Calculated properties

We ran r²SCAN on HSE06 geometries on the $\mathrm{H_{i}}$-$\mathrm{Ta_{Hf}}$ complex in m-hafnium(IV) oxide (charge -1, spin 1/2, about C1 symmetry, nucleus: Hf with 7 O at 2.01 to 2.28 Å, 3.9 Å from the atom with the most spin) (remark: hardly checked against measurements for such a metal; the isotropic part lacks core polarization) and found that its isotropic component of the ¹⁷⁷Hf hyperfine tensor is 6.33 MHz and its ¹⁷⁷Hf anisotropic hyperfine parameter b (A∥ = a + 2b) is 0.36 MHz.